Calculated properties

crystal  symmetry  theory  colour CIELAB (L*)  colour CIELAB (a*)  colour CIELAB (b*)  colour CIELAB (C*)
FeCo₆Ge  P6̄m2  DFT (r2SCAN)  84  -1  -1  1
SrIrPdGa₂  P4/nmm  DFT (r2SCAN)  81  1  5  5
Nb₂Ni₂Pd  P4/mbm  DFT (r2SCAN)  79  -3  -5  5
HfZrCSe  P63mc  DFT (r2SCAN)  72  4  11  11
Y₃Mg₃CuAgGa  P6̄  DFT (r2SCAN)  84  -4  5  7
NiInSn₃  C2/m  DFT (r2SCAN)  88  0.00  1  1
ScCu₅Sn₂  P4/mmm  DFT (r2SCAN)  82  -2  4  5
Cu₃GeSe₄  I4̄2m  DFT (r2SCAN)  55  5  -2  5
YRh₃Ga₂  P6/mmm  DFT (r2SCAN)  85  -6  16  17
VMnAlC  P3̄m1  DFT (r2SCAN)  75  1  0.00  1
FeNiRuGe  F4̄3m  DFT (r2SCAN)  79  -4  2  4
ScCu₆Al₆  Immm  DFT (r2SCAN)  80  1  2  2
Pt3Cu5  C2/m  DFT (r2SCAN)  82  1  4  4
VB  I41/amd  DFT (r2SCAN)  78  0.00  1  1
AgAu₅  P6̄2m  DFT (r2SCAN)  83  15  13  20
Ba₂Sr₂Ga₃  C2/m  DFT (r2SCAN)  79  -1  5  5
CaSn₅  P6/mmm  DFT (r2SCAN)  92  0.00  1  1
Ba₂MgAu₄Sn₃  P4̄m2  DFT (r2SCAN)  80  -3  6  6
PdPtBi₆  R3̄  r2SCAN+rVV10  88  1  3  3
KIr₂As₂  I4/mmm  DFT (r2SCAN)  69  -2  -2  2
CaMnCuAs₂  I4̄m2  DFT (r2SCAN)  65  -1  -4  4
TiMoRe  Cmcm  DFT (r2SCAN)  80  1  1  2
Mg2In  P-62m  DFT (r2SCAN)  92  0.00  -1  1
Sn₆TeSe₂S₃  C2/m  r2SCAN+rVV10  78  0.00  2  2